YScAg4 in C2/m, +1.5% biaxial strain in the (010) plane | GGA-PBEsol | density of states within about 0.2 eV of the Fermi energy 0.415 states/eV per atom | strain energy per atom 2.954 meV per atom | mean in-plane normal stress in the tension-positive convention 1.651 GPa
W4ZrSc in F-43m, -2.25% biaxial strain parallel to (111) | r2SCAN+SOC | density of states within about 0.2 eV of the Fermi energy 0.603 states/eV per atom | strain energy per atom 22.17 meV per atom | mean in-plane normal stress in the tension-positive convention -8.796 GPa
InSb in I4_1/amd | vdW-DF-cx | density of states within about 0.2 eV of the Fermi energy 0.522 states/eV per atom
Au3SbSe4 in P-43m | LDA | density of states within about 0.2 eV of the Fermi energy 0.610 states/eV per atom
Y6InBiO2 in Fm-3m, -0.5% uniaxial strain along [110] | HSE | density of states within about 0.2 eV of the Fermi energy 0.799 states/eV per atom | strain energy per atom 0.109 meV per atom | σ (uniaxial, tension positive) -0.361 GPa
Al2La2S in R-3m, same cell size and shape as La2Al2Se | HSE | density of states within about 0.2 eV of the Fermi energy 0.314 states/eV per atom
IrPt2Ag in Pmmm | LDA | density of states within about 0.2 eV of the Fermi energy 1.232 states/eV per atom | average vF 2.691 10⁵ m/s
Sc3C in R-3c, same cell size and shape as Sc3O | r2SCAN+rVV10 | density of states within about 0.2 eV of the Fermi energy 1.252 states/eV per atom
Al3PdCa2 in R-3m | HSE | density of states within about 0.2 eV of the Fermi energy 0.427 states/eV per atom
ordered PbGe0.6Si0.4 in R3m, same cell size and shape as Sn5Ge3Si2 | GGA-PBEsol (remark: doubtful) | density of states within about 0.2 eV of the Fermi energy 0.439 states/eV per atom
AlCoIrZr in F-43m | TPSS | density of states within about 0.2 eV of the Fermi energy 0.296 states/eV per atom | average vF 4.248 10⁵ m/s | spin polarization around the Fermi energy 99.75 % | largest atomic spin magnetic moment 1.059 μ_B
Pt6NbTi in P4/mmm | GGA-PBEsol | density of states within about 0.2 eV of the Fermi energy 1.098 states/eV per atom | shear modulus (VRH average) 108.8 GPa | Young's modulus (Voigt–Reuss–Hill average) 288.1 GPa | c11 385.2 GPa | c12 217.2 GPa | c13 215.0 GPa
Mo3NbTa in I4mm | GGA-PBEsol | density of states within about 0.2 eV of the Fermi energy 0.536 states/eV per atom | shear modulus (VRH average) 101.1 GPa | Young's modulus (Voigt–Reuss–Hill average) 266.8 GPa | c11 441.0 GPa | c12 148.3 GPa | c13 154.2 GPa
PbSrP in P4/nmm, under 1.5 GPa pressure | PBEsol+D3(BJ) | density of states within about 0.2 eV of the Fermi energy 0.260 states/eV per atom
Mo4C3 in I4/mmm | r2SCAN+D3(BJ) | density of states within about 0.2 eV of the Fermi energy 0.444 states/eV per atom
RuWTa2 in F-43m | TM | density of states within about 0.2 eV of the Fermi energy 0.647 states/eV per atom | average vF 3.240 10⁵ m/s
Ti2MgC in R3m | r²SCAN | density of states within about 0.2 eV of the Fermi energy 0.637 states/eV per atom | average vF 3.064 10⁵ m/s
GaAl3N3As in P3m1, on the lattice of GaAl3N3Sb | r2SCAN+rVV10 | density of states within about 0.2 eV of the Fermi energy 0.136 states/eV per atom
AlRuW in P3_112, same cell size and shape as WCuAl | mBEEF | density of states within about 0.2 eV of the Fermi energy 0.664 states/eV per atom
MnPd2Cu in Fm-3m | HSE | density of states within about 0.2 eV of the Fermi energy 0.149 states/eV per atom | spin polarization around the Fermi energy -5.16 % | largest atomic spin magnetic moment 4.468 μ_B
In2AuTi in P4/mmm, -2.4% [001] uniaxial strain | MS2 | density of states within about 0.2 eV of the Fermi energy 0.520 states/eV per atom | average vF 4.532 10⁵ m/s | strain energy per atom 3.773 meV per atom | σ (uniaxial, tension positive) -2.544 GPa
AuAgY2Te in P-6m2, under 6 GPa pressure | r²SCAN | density of states within about 0.2 eV of the Fermi energy 0.910 states/eV per atom
NiCoGeSi in Pmc2_1, same cell size and shape as PdNiGeSi | HISS | density of states within about 0.2 eV of the Fermi energy 0.228 states/eV per atom
Zr2Pd in I4/mmm, on the lattice of Ti2Pd | GGA-PBEsol (remark: doubtful) | density of states within about 0.2 eV of the Fermi energy 0.617 states/eV per atom | average vF 4.541 10⁵ m/s
LaCaN4 in C2 | r²SCAN | density of states within about 0.2 eV of the Fermi energy 0.480 states/eV per atom | isotropically averaged Drude plasma energy 4.824 eV | direction-averaged ρλ 11.73 10⁻¹⁶ Ω m²
VTi2Si2 in P4/mbm, uniaxial strain ∥ [110]: +1%, transverse dimensions constant | GGA-PBEsol | density of states within about 0.2 eV of the Fermi energy 0.548 states/eV per atom | strain energy per atom 1.487 meV per atom | σ (uniaxial, tension positive) 3.271 GPa
AuV5 in Cmmm | HSE | density of states within about 0.2 eV of the Fermi energy 0.547 states/eV per atom
ordered MoSi0.75Ge0.25 in C2/m | OFR2 | density of states within about 0.2 eV of the Fermi energy 0.725 states/eV per atom
C40 NbSi2 | HISS | density of states within about 0.2 eV of the Fermi energy 0.276 states/eV per atom
Sn3Ge5 in P-43m | r²SCAN | density of states within about 0.2 eV of the Fermi energy 0.059 states/eV per atom
SnInCu2Pd2 in I4mm, under biaxial strain of +1.6% in the (110) plane, other dimensions fixed | HSE | density of states within about 0.2 eV of the Fermi energy 0.298 states/eV per atom | strain energy per atom 6.699 meV per atom | mean in-plane normal stress in the tension-positive convention 3.739 GPa
ordered W0.375Mo0.625 in P-4m2 | HISS (remark: doubtful: the average over energy may be far from the value at the Fermi level itself, and can even change the other way) | density of states within about 0.2 eV of the Fermi energy 0.319 states/eV per atom